DFT results

crystal & symmetry & case & theory & B$_0$ [GPa] \\
\hline
ordered InTe$_{0.5}$Se$_{0.5}$ & P3m1 & P3m1 order with 17% unlike pairs & PET-MAD-S 1.6+D3(BJ) (machine-learned potential) & 27 \\